- In3AlP4 (P-43m), +2.4% biaxial strain in the (001) plane: r²SCAN mean atomic volume 25 Å³/atom